HSE run on interstitial H near the interface of SiO2 on Si(001) (model 2), 5.3 Å into the amorphous SiO2 from interface 1, bonded to 1 O at charge +1, bonded to 1 Si at charge -1 (remark: one site in one model; one charge is only metastable; this method missed its lab check) finished: (+1/0) charge transition level above the Si VBM = 1.43 eV, trap level depth Ec − Et for the +1/0 transition, relative to Ec of silicon = -0.30 eV, thermodynamic charge-state transition energy (+1/0) measured from the valence band top of amorphous SiO2 = 5.19 eV, CTL (+1/0) depth below the a-SiO2 CBM = 2.28 eV
HISS run on O vacancy near the interface of HfO2/SiO2 on Si(001), in the a-HfO2 film, 4.5 Å past its first interface with SiO2 (interface 2 of the stack), site's bonded neighbours: 3 Hf (remark: one site in one model; one charge is only metastable; the glass itself may hold the carrier; a nearby site is lower; a lower state of another sort isn't counted; not converged with the cell's size; a lower structure may be missing; the same calculation in HSE06 missed its lab check) finished: (+2/+1) charge transition level above the Si VBM = 1.87 eV
TASK run on an N vacancy near the interface of Si4O5N2 on Si(001), 4.1 Å into the amorphous Si4O5N2 from interface 1, at a site bonded to 3 Si (remark: one site in one model; a metastable level in HSE06; the defect moves or rebonds away from this site; includes a wider rearrangement of the stack; the same calculation in HSE06 missed its lab check) finished: (+1/0) charge transition level above the Si VBM = 0.54 eV
HSE run on nitrogen vacancy near the interface of silicon (001) with Si3N4, d = 0.3 Å from interface 1 into a-Si3N4, local coordination 3 × Si (remark: one site in one model; the carrier is trapped on other atoms nearby; the defect moves or rebonds away from this site; not converged with the cell's size; this method missed its lab check) finished: (0/-1) charge transition level above the Si VBM = 0.46 eV, trap level depth Ec − Et for the 0/-1 transition, relative to Ec of silicon = 0.67 eV, thermodynamic charge-state transition energy (0/-1) measured from the valence band top of amorphous Si3N4 = 1.96 eV, CTL (0/-1) depth below the a-Si3N4 CBM = 2.49 eV
HISS run on interstitial H near the interface of HfO2 on Si(001), 2.2 Å into the amorphous HfO2 from interface 1, the upper (001) face of Si against HfO2, bonded to 1 O at charge +1, bonded to 1 Hf + 1 Si at charge -1 (remark: one site in one model; one charge is only metastable; its depth differs with its charge; the same calculation in HSE06 missed its lab check) finished: (+1/-1) charge transition level above the Si VBM = 1.59 eV
HSE run on oxygen vacancy near the interface of silicon (001) with Al2O3, amorphous Al2O3 side, 2.8 Å from Si/Al2O3 interface 1 at the upper Si(001) face, site coordinated to 3 Al (remark: one site in one model; a nearby site is lower; a lower state of another sort isn't counted; a lower structure may be missing; this method missed its lab check) finished: (+2/0) charge transition level above the Si VBM = 0.83 eV, trap level depth Ec − Et for the +2/0 transition, relative to Ec of silicon = 0.29 eV, thermodynamic charge-state transition energy (+2/0) measured from the valence band top of amorphous Al2O3 = 3.24 eV, CTL (+2/0) depth below the a-Al2O3 CBM = 2.20 eV